{"formula": "amorphous form of InGaZnO4", "case": "O atom (bonded to 3 Ga; 2.55 Å from the defect) at an O vacancy holding one H (charge -1; as H on metal; the missing O was bonded to 1 In, 1 Ga and 1 Zn; nearest metals In at 1.6 Å, Ga at 1.7 Å, Zn at 2.5 Å, Zn at 2.7 Å and Ga at 3.7 Å)", "xc": "r2SCAN", "remark": "such values missed their lab check; a learned potential made the glass; metals trap two of the electrons, and in HSE06 such forms are almost never as stable as charge +1", "NQCC C_Q for ¹⁷O [MHz]": 5.68, "quadrupolar asymmetry parameter ηQ": 0.49}